Calculated properties

Within GGA-PBEsol, the SrLaGaO₄ (100) surface in I4mm (film thickness 9.6 Å) is found to have a theoretical direct band gap of 2.654 eV.
the RbPbTlBr₆ (112̄0) surface in P312 (film thickness 3.8 Å) was studied in mBEEF, where its E_vac − E_VBM equals 7.06 eV.
Within r²SCAN, a neutral Cu-on-Zr antisite in Zr2Cu2GeSiSb2 in P-4m2 (32-atom cell, from the pure elements) is found to have a formation energy of 3.37 eV.
the BaMnFeAs₂ (100) surface in I4̄m2 (film thickness 3.9 Å) was studied in HSE03, where its average DOS within approximately ±0.2 eV of the Fermi level equals 0.147 states/eV per atom, its DOS spin polarization near EF equals 100 % and its highest spin moment of any atom equals 4.147 μB.
Within r²SCAN, the SrPdIn (001) surface in Pnma (film thickness 12.7 Å) is found to have a work function φ of 2.62 eV.
Within r²SCAN, a neutral Bi monovacancy (site 3 of 4) in SrLa₂Bi₉ in P4/mmm (24-site supercell, all Δμ = 0 relative to the elemental phases) is found to have a formation energy of 0.50 eV.
Within AM05, neutral interstitial H in SrSbAsO₆ in P312 (27-atom simulation cell) is found to have a theoretical widest gap in the density of states around EF of 2.396 eV and a theoretical ε(lowest unoccupied) − ε(highest occupied) of 0.070 eV.
Within r²SCAN, the (110) surface of CaY4Rh5 in P4/mmm (4.8 Å film) is found to have a surface energy per unit area of 1.23 J m-2.
Within HSE, F at the O position (3-fold site) in SrCu₂O₃ in Cmmm (8.33% F substitution) is found to have an average DOS within approximately ±0.4 eV of the Fermi level of 0.247 states/eV per atom.
the Sr₄GaBi (001) surface in C2/c (film thickness 12.3 Å) was studied in GGA-PBEsol (remark: doubtful: the gap is so narrow that the bands may be crossed or inverted), where its theoretical direct band gap equals 0.077 eV.
A neutral Cs monovacancy (6-fold site) in ordered Cs₁.₅Na₀.₅MoO₄ in P3̄m1 (28-site supercell, all Δμ = 0 relative to the elemental phases) was studied in GGA-PBEsol, where its formation energy equals 5.66 eV.
Se at the S position (site 5 of 8) in ordered Cd₀.₁₂₅Hg₀.₂₅Zn₀.₆₂₅S in P3m1 (substituted fraction x = 1/24) was studied in r2SCAN+D3(BJ)-ATM, where its theoretical widest gap in the density of states around EF equals 0.839 eV and its theoretical ε(lowest unoccupied) − ε(highest occupied) equals 0.839 eV.
Within r2SCAN+D3(BJ)-ATM, Re substituting for Ga (site 2 of 2) in monoclinic Ga2S3 in Cc (1 in 12) is found to have a substitution energy of 3.33 eV.
W substituting for Ag in Ti2Ag in I4/mmm (1 in 9) was studied in rev-vdW-DF2, where its average DOS within approximately ±0.4 eV of the Fermi level equals 0.759 states/eV per atom.
A slab cut parallel to the (001) plane of HfVO₄ (approximately 10 Å in thickness, {110}-oriented in the parent tetragonal frame, selenium in place of the outermost oxygen) was studied in HSE, where its highest spin moment of any atom equals 1.593 μB.
La₄H₃F₉ in Cm was studied in PET-MAD-S 1.6 (machine-learned potential), where its bulk modulus K equals 96 GPa.
Within GGA-PBEsol, ordered FeSi₀.₅Ge₀.₅ in P2₁ is found to have a volume per atom of 11.5 Å³ per atom.
Cd3HgO4 in Pmmm was studied in rev-vdW-DF2, where its volume per atom equals 13.7 Å³ per atom.
the Ag₂SeO₄ (001) surface in Fddd (film thickness 12.5 Å) was studied in HSE, where its surface energy per unit area equals 0.28 J m-2.
Au6CuAgSn6 in R3 was studied in r²SCAN, where its volume per atom equals 22.8 Å³ per atom.
Within GGA-PBEsol, the Nb₂Sn (001) surface in I4/mmm (film thickness 4.5 Å) is found to have a surface energy per unit area of 2.84 J m-2.
the BaPt₄Si₄ (100) surface in I4/m (film thickness 4.2 Å) was studied in GGA-PBEsol, where its work function φ equals 4.57 eV.
RuWO₅ in Amm2 was studied in r²SCAN, where its average DOS within approximately ±0.2 eV of the Fermi level equals 0.234 states/eV per atom.
Within r²SCAN, Zr substituting for Sc in a sheet of ScSe2 (1 in 12) is found to have an E_vac − E_VBM of 5.86 eV.
Within mBEEF, S at the N position in OsCd₂C₆N₆ in P3̄1m (substituted fraction x = 1/18) (remark: doubtful: it includes the strain energy of another functional's geometry) is found to have a substitution energy of 2.35 eV.
V₁₁Cr in Cmmm was studied in r2SCAN+rVV10, where its average DOS within approximately ±0.4 eV of the Fermi level equals 1.480 states/eV per atom.
Zr₂Ta₃C₅ in I4/mmm was studied in MACE-MPA-0 (machine-learned potential), where its bulk modulus K equals 327 GPa.
Within r²SCAN, the Ba₂OHI (100) surface in C2/m (film thickness 18.2 Å) is found to have an electron affinity (EA) of 1.24 eV.
Within HISS, the α-NaVO₃ (001) surface (film thickness 11.1 Å) is found to have an electron affinity (EA) of 3.30 eV.
the Cu3Au-type PtCu₃ (111) surface (film thickness 10.6 Å) was studied in AM05, where its surface energy per unit area equals 1.98 J m-2.
the Hf₄CoAg (110) surface in P4/mmm (film thickness 4.5 Å) was studied in GGA-PBEsol, where its net magnetization equals 0.00 μB/atom.
Ni₆Zn₂N in P4/mmm was studied in GGA-PBEsol, where its average DOS within approximately ±0.4 eV of the Fermi level equals 0.758 states/eV per atom.